Simulation summary

Within r2SCAN, a (134̄1)-oriented surface of Sr₁₅GeO₁₆ (R3m, no. 160) is found to have a specific surface energy of 0.8 J/m^2.
CsSmS₂ (P6₃/mmc, no. 194) was studied in r2SCAN+rVV10, where its E_f equals -2.2 eV atom⁻¹.
A (112)-oriented surface of Co₅Ni₂ (C2/m, no. 12) was studied in r2SCAN, where its specific surface energy equals 2.3 J/m^2.
Within HSE06, Cs₂WNBr₅ (I4mm, no. 107) is found to have an E_f of -1.1 eV atom⁻¹.
Na2W4O13 (P-1) (no spin) was studied in r2SCAN, where its calculated density equals 6.27 g/cc and its cohesive energy of the solid equals 6.07 eV atom⁻¹.
Within r2SCAN, a (0001)-oriented surface of MgTa₃₆Si₁₇C₁₈ (P6̄m2, no. 187) is found to have a specific surface energy of 2.6 J/m^2.
Within r2SCAN+U ΔSCF, scaled to measurement, Cs₂CaH₄ (I4/mmm, no. 139) is found to have an est. first 4f-to-5d transition energy of Ce(III) in absorption of 2.27 eV.
Within HSEsol, Ca₂BiVO₆ (Cmc2₁, no. 36) is found to have a V/N of 14 Å³/atom.
Within r2SCAN, HgBeF4 (Cmcm) is found to have a V/N of 12 Å³/atom.
TiSi2-type titanium digermanide was studied in PBEsol, where its E_f equals -0.5 eV atom⁻¹.
Th₃TiN₄ (Pmmm, no. 47) was studied in r2SCAN, where its bulk elastic modulus equals 191 GPa.
Within r2SCAN+rVV10, the (310) surface of Be3Se2S (Cmc21) is found to have a specific surface energy of 0.7 J/m^2.
Within r2SCAN, the (211) surface of LiTl11Pa4F32 (Imm2) is found to have a specific surface energy of 0.2 J/m^2.
Within r2SCAN+rVV10, against HSE06's band edges, the point defect Hᵢ in Cu₂BeSiTe₄ (I4̄, no. 82) is found to have a defect donor level below the conduction band edge of 1.00 eV, a defect acceptor level above the valence band edge of 0.35 eV, an energy separation between the deepest defect level and the nearest band edge of 0.35 eV and a formation energy of interstitial H⁺ with the Fermi level at the valence band maximum of 1.58 eV.
VO₂F·H₂O (P2₁, no. 4) was studied in HSE06, where its calculated minimum direct band gap equals 3.33 eV.
Within r2SCAN, Ca₂CuAl₂Si₃ (P3m1, no. 156) is found to have a V/N of 21 Å³/atom.
Within r2SCAN, a (010)-oriented surface of Ti₄Ru₃Pt (Pmmm, no. 47) is found to have a specific surface energy of 2.2 J/m^2.
BaNi₂Ge₂ (I4/mmm, no. 139) was studied in r2SCAN+rVV10, where its V/N equals 20 Å³/atom.
Rh2FeAl (Fm-3m) (elements: metals) was studied in r2SCAN, where its minimum site-exchange energy of two unlike atoms equals 0.27 eV.
V10S21 (P-1) was studied in r2SCAN+rVV10, where its E_f equals -1.0 eV atom⁻¹.
Within r2SCAN, NaMn3Si3 (P63/m) (remark: the magnetic order is undecided) is found to have a maximum magnetic moment on an individual atom of 3.23 μ_B, a μ0M of 1.07 T, a magnitude of the spin polarization at the Fermi level of 14 % and an energy by which FM order is favored over the best competing order of 1 meV per magnetic atom.
Rb₂CuAs (Cmcm, no. 63) was studied in r2SCAN+rVV10, where its calculated density equals 4.25 g/cc, its energy above the convex hull of competing phases equals -25 meV atom⁻¹ and its cohesive energy of the solid equals 2.63 eV atom⁻¹.
Within r2SCAN, Sr₂AgTcO₆ (P2₁/c, no. 14) is found to have a calculated band-gap energy of 0.6 eV.
Within r2SCAN+rVV10, a (013)-oriented surface of La₃Sb₂N (Pnma, no. 62) is found to have an ionization potential (IP) of 3.8 eV.
Within r2SCAN, a (001)-oriented surface of LaSc₄O₆ (Cmcm, no. 63) is found to have a workfunction of 3.1 eV.
Within HSE06, CaMg2AsP (Pnma) is found to have a calculated band-gap energy of 2.0 eV.
MnP-type molybdenum monoarsenide was studied in r2SCAN, where its bulk elastic modulus equals 179 GPa.
A (001)-oriented surface of IrSiTe (Pbca, no. 61) was studied in RPBE, where its H adsorption energy (RPBE) equals 0.20 eV.
Within r2SCAN, a (110)-oriented surface of Hf₂N (dihafnium nitride) (Pnnm, no. 58) is found to have a specific surface energy of 2.4 J/m^2.
Within r2SCAN+rVV10, Sr₂CdF₆ (I4/mmm, no. 139) is found to have an E_f of -3.7 eV atom⁻¹.
Th₃Te (P4/nmm, no. 129) was studied in r2SCAN, where its ⟨γ⟩_Wulff equals 0.50 J/m^2, its largest {hkl} Wulff area fraction equals 63 %, its flatness of the equilibrium crystal shape equals 3.34, its elongation of the crystal's equilibrium form equals 1, its sphericity of the Wulff shape equals 0.71 and its formation energy of a 5 nm nanoparticle equals -0.335 eV atom⁻¹.
Within PBEsol, a (100)-oriented surface of CeCoGa (C2/m, no. 12) (without spin polarization) is found to have a specific surface energy of 1.2 J/m^2.